DFT results

r2SCAN run on ordered PdIn0.25Ga0.75 [R3, #146] finished: nearest neighbours (Pd–Ga) = 2.55 Å, nearest neighbours (Pd–In) = 2.68 Å
r2SCAN+rVV10 run on HgC4N3H5Cl2 [P2_1/m, #11] finished: nearest neighbours (N–H) = 1.01 Å, nearest neighbours (C–H) = 1.08 Å, nearest neighbours (C–N) = 1.33 Å, nearest neighbours (H–Cl) = 2.24 Å, nearest neighbours (Hg–Cl) = 2.50 Å
r2SCAN run on RuRhAcO6 [P312, #149] finished: nearest neighbours (Ru–O) = 1.94 Å, nearest neighbours (Rh–O) = 1.99 Å, nearest neighbours (Ac–O) = 2.52 Å
r2SCAN run on VPdAu [C2/c] finished: nearest neighbours (V–Au) = 2.76 Å, nearest neighbours (V–Pd) = 2.76 Å
r2SCAN run on In2AlCrSe6 [C2/c] finished: nearest neighbours (Al–Se) = 2.52 Å, nearest neighbours (Cr–Se) = 2.55 Å, nearest neighbours (In–Se) = 2.56 Å
r2SCAN run on CaMgAg [P-62m] finished: nearest neighbours (Mg–Ag) = 2.88 Å, nearest neighbours (Ca–Ag) = 3.15 Å
r2SCAN run on SrCoHf2N4 [Cmcm] finished: nearest neighbours (Co–N) = 1.92 Å, nearest neighbours (Hf–N) = 2.12 Å, nearest neighbours (Sr–N) = 2.55 Å
r2SCAN+rVV10 run on RhSr6Sb2 [P-62m, #189] finished: nearest neighbours (Sr–Rh) = 3.18 Å, nearest neighbours (Sr–Sb) = 3.36 Å